DFT results

DFT-HSE06 predicts that NaAgZrS<sub>3</sub> in P2<sub>1</sub>/m has a calculated bandgap energy of 2.15 eV. r2SCAN+U gives ZnMo<sub>2</sub>O<sub>4</sub> in P1 a calculated bandgap energy of 2.45 eV. DFT-r2SCAN gives Sc<sub>2</sub>Cu<sub>2</sub>Zn<sub>3</sub> in C2/m a calculated bandgap energy of 0.00 eV. DFT-r2SCAN gives Sc4NiGa12 in Im-3m a calculated bandgap energy of 0.00 eV. DFT-HSE06 gives RbTl<sub>2</sub>CrCl<sub>6</sub> in P2<sub>1</sub>/c a calculated bandgap energy of 3.29 eV. DFT-HSE06 gives CoSc6Te5 in C2/m a calculated bandgap energy of 0.29 eV. DFT-HSE06 gives RbMgMoF6 in Imma a calculated bandgap energy of 3.79 eV. DFT-r2SCAN gives Hf3In3Al2 in P-62m a calculated bandgap energy of 0.00 eV. DFT-HSE06 gives Tl<sub>2</sub>Ag(CO<sub>3</sub>)<sub>2</sub> in C2/m a calculated bandgap energy of 1.72 eV. DFT-HSE06 gives Sr<sub>2</sub>GeSe<sub>2</sub>S<sub>2</sub> in Ama2 a calculated bandgap energy of 3.20 eV. DFT-HSE06 gives KLiThSe<sub>3</sub> in Cmcm a calculated bandgap energy of 3.12 eV. DFT-HSE06 gives C5H4Br2CuN in P21/c a calculated bandgap energy of 2.87 eV.